First-principles data

Q: What does LAK on r²SCAN geometries give for an O atom (bonded to 3 In and 1 Zn; 3.11 Å from the defect) at an O vacancy with one H 2.8 Å away (charge -1; as H on metal; the missing O was bonded to 3 In; the metals nearest to the vacant site are In at 1.5 Å, In at 1.9 Å, In at 2.3 Å, In at 2.8 Å and In at 3.4 Å) in a-InZnO (In:Zn = 5:1) (remark: such values missed their lab check; a learned potential made the glass; metals trap two of the electrons, and in HSE06 such forms are almost never as stable as charge +1)?
A: The quadrupole coupling C_Q of ¹⁷O is 4.81 MHz.